Computed values

Q: What does SCAN give for Ca1 Cu1 Mg1 in No. 107 (remark: doubtful)?
A: The near-Fermi-level density of states (DOS, window half-width ≈ 0.2 eV) is 0.528 states/eV per atom.

Task: estimate the PBEsol result for Ca4 Cu1 in No. 221.
Answer: intrinsic resistivity at 300 K 17.0 μΩ·cm

Q: What does rMS-RPBEl give for Nb1 Si2 Ta2 in No. 127?
A: The near-Fermi-level density of states (DOS, window half-width ≈ 0.4 eV) is 0.540 states/eV per atom and the energy of mixing ΔE_mix (reference states: Nb₃Si₂ and Ta₃Si₂, both in space group P4/mbm) is 16.52 meV atom⁻¹.

Q: What does HSE06 give for Li1 Ni1 O2 in No. 14?
A: The magnetization M is 0.25 Bohr magnetons per atom.

Q: What does PBEsol give for Au7 Fe1 in No. 225 (remark: not the ground state)?
A: The near-Fermi-level density of states (DOS, window half-width ≈ 0.2 eV) is 0.998 states/eV per atom, the spin polarization P close to the Fermi level is -68.74 % and the maximum atom-resolved spin moment is 3.123 μ_B.

Task: estimate the PBEsol result for Ti3MoRu4 in P4/mmm.
Answer: near-Fermi-level density of states (DOS, window half-width ≈ 0.2 eV) 0.559 states/eV per atom

Task: estimate the LDA result for Ba2 Pb1 S3 in No. 164.
Answer: me* 0.32 m_e

Q: What does LDA give for PbGe2F6 in C2/m?
A: The directional harmonic mean hole mass ⟨1/mh*⟩⁻¹ is 1.308 m_e.

Q: What does r2SCAN give for Pb3Sn2S4Se in R3m?
A: The formation energy per atom is -0.57 eV atom⁻¹.

Q: What does PBEsol give for SrMgAu2Sn in I-4m2?
A: The volume per atom is 23.7 Å^3/atom.

Q: What does MACE-MPA-0 (machine-learned potential) give for Ni2 Ti3 Zn3 in No. 189?
A: The formation energy per atom is -0.31 eV atom⁻¹.

Q: What does DSH give for Ba1 S4 Sr1 Ti1 in No. 11?
A: The calculated band gap Eg is 3.95 eV.

Task: estimate the r2SCAN result for RuRh in P4/mmm (remark: doubtful).
Answer: enthalpy of mixing ΔH_mix with respect to pure Fm3̄m rhodium and Fm3̄m ruthenium 6.443 meV atom⁻¹

Task: estimate the PET-OMat-S (machine-learned potential) result for In1 O2 V1 in No. 166 (+4.5% shear strain between [0001] and [1-100]).
Answer: lowest q = 0 optical phonon frequency ν_opt (minus sign if imaginary) 24.24 cm-1

Task: estimate the r2SCAN result for ordered Si₀.₅Ge₀.₅ in No. 51.
Answer: formation energy per atom 0.01 eV atom⁻¹

Task: estimate the LDA result for Au1 Cu4 Sb1 in No. 216.
Answer: formation energy per atom 0.05 eV atom⁻¹